According to r2SCAN meta-GGA, Nb2V2Cr6CoNi (No. 10) has a DOS within ~0.4 eV of EF of 1.247 states/eV per atom. At the DFT (PBEsol) level, UGeO4 (No. 141) (remark: doubtful) shows a DOS within ~0.4 eV of EF of 0.932 states/eV per atom and a DOS spin polarization near EF of 97.46 %. At the DFT-LDA level, Ca4Ni4Si3Ge (R3) shows a DOS within ~0.4 eV of EF of 0.375 states/eV per atom. At the r2SCAN+rVV10 level, PbVO3 (P4/mmm) shows a DOS within ~0.4 eV of EF of 0.404 states/eV per atom. At the BEEF-vdW level, Mn5CoSn6 (Immm) shows a DOS within ~0.4 eV of EF of 0.597 states/eV per atom, a DOS spin polarization near EF of -37.66 % and a largest atomic spin magnetic moment of 2.299 μ_B. At the DFT-LDA level, Hf7TiC2N2 (No. 25) shows a DOS within ~0.4 eV of EF of 0.527 states/eV per atom. At the AM05 level, PtNiSi2 (No. 6) (+1.6% biaxial strain parallel to (001)) shows a DOS within ~0.4 eV of EF of 0.280 states/eV per atom. According to r2SCAN meta-GGA, Hf6Co4Cu5Au (No. 38) (ε_[001] = -2.4%, uniaxial) has a DOS within ~0.4 eV of EF of 0.704 states/eV per atom, a total energy per atom referenced to zero strain of 4.038 meV atom⁻¹ and a uniaxial stress (+ tensile, − compressive) of -3.266 GPa.